compound; space group; case; functional; result
MnGaGe; P4/nmm; Co substituting for Ge, 1 in 8; GGA-PBEsol; "lattice parameter a 3.845 Å; c-axis length 5.797 Å; average distance from the impurity site to the 9 nearest atoms 2.474 Å; relative change in volume per atom -0.967 %"
CaNi5In; C2/m; silver dopant on a nickel site (6-fold site), 1 in 30; r²SCAN; "lattice parameter a 8.398 Å; length of lattice vector b 4.852 Å; c-axis length 10.24 Å; average distance from the impurity site to the 6 nearest atoms 2.542 Å; relative change in volume per atom 1.310 %"
CaScCu2Ge2; P-3m1; -; r²SCAN; "lattice parameter a 4.213 Å; c-axis length 7.097 Å; density ρ 5.439 g/cm³; mean nearest-neighbor separation 2.618 Å; closest atom–atom distance 2.438 Å"
CaBi2TiO6; R3; zinc dopant on a bismuth site (3-fold site), 1 in 6; r²SCAN; "lattice parameter a 5.690 Å; c-axis length 14.53 Å; average distance from the impurity site to the 3 nearest atoms 2.149 Å; relative change in volume per atom -3.719 %"
Mg4Au2In; R-3m; -; r²SCAN; "lattice parameter a 4.663 Å; c-axis length 22.55 Å"
In2Al3As2Sb3; Cm; -; r²SCAN; "lattice parameter a 7.535 Å; length of lattice vector b 4.351 Å; c-axis length 17.89 Å"
Sc2GaAl3N6; P3m1; -; r²SCAN; "lattice parameter a 3.000 Å; c-axis length 14.60 Å"
Ga8Te4Se3S; P1; -; rVV10; "lattice parameter a 4.000 Å; length of lattice vector b 6.902 Å; c-axis length 16.93 Å"